Calculated properties

monoclinic Cs₂Li₃I₅ in C2/m, (010) facet, outermost layer Cs₂Li₃I₅, subsurface Cs₂Li₃I₅, from the bulk band edges by r²SCAN+rVV10 -> electron affinity χ 1.2 eV
monoclinic C₆H₂Cl₃OTl in C2/c, (101̄) facet, outermost layer H, subsurface Cl, from the bulk band edges by r²SCAN+rVV10 -> electron affinity χ 2.4 eV
Al4CO4 in Cmc21, (110) surface, ending in Al over Al and CO2, from the bulk band edges by r²SCAN -> electron affinity χ 1.3 eV
Al2MoO6 in P42/mnm, (100) surface, ending in 3 O over Al2Mo, from the bulk band edges by HSE06 -> electron affinity χ 6.8 eV
triclinic HZO in P1̄, (111) facet, outermost layer O, subsurface O and O, from the bulk band edges by r²SCAN -> electron affinity χ 2.9 eV
cubic perovskite rubidium cadmium trifluoride, (210) facet, outermost layer a half layer of RbF, subsurface CdF₂, from the bulk band edges by HSE06 -> electron affinity χ 2.0 eV
tetragonal strontium nickel molybdate in I4/m, (101) facet, outermost layer a half layer of Ni, subsurface O, from the bulk band edges by HSE06 -> electron affinity χ 2.1 eV
hexagonal Cs₃B₆H₁₂Se₄Br in P6₃mc, (101̄0) facet, outermost layer 2 H, subsurface Se, B, a half layer of H, B₂H₂ and Se, from the bulk band edges by r²SCAN -> electron affinity χ 1.7 eV